TiMoN₂ (P-6m2), neutral vacancy on the N sublattice / r2SCAN / M_tot(with vacancy) − M_tot(pristine) -2.19 μB
Ba3Ti3O6(BO3)2 (P-62m) / HSE06 / magnetic moment 0.0 μB per atom
TaPd (P4/nmm) / r2SCAN / V/N 16 Å^3/atom
L21 YbAu₂In (110) surface / PBEsol / electron work function 3.7 eV